{"formula": "a-InGaZnO4 (low density, 4.75 g/cc)", "case": "O atom (bonded to 1 In and 2 Zn; 3.65 Å from the defect) at interstitial H (charge -1; as H on metal; nearest metals In at 1.8 Å, Ga at 2.8 Å, In at 3.1 Å, In at 3.1 Å and Zn at 3.2 Å)", "xc": "LAK on r2SCAN geometries", "remark": "such values missed their lab check; a learned potential made the glass; usually not the lowest form at this charge", "quadrupole coupling C_Q of ¹⁷O [MHz]": 5.21}